First-principles data

ClF₃ on 1 ML H-capped 4H-SiC(0001) (one H atop each top Si), 1.02 intact molecules per nm²; r2SCAN+rVV10 (remark: at best metastable, as a reacted form is lower in r2SCAN+rVV10); shortest nonbonded Cl···H distance between adsorbate Cl and surface H 2.26 angstrom; maximum change in Cl–F bond length upon adsorption 0.016 angstrom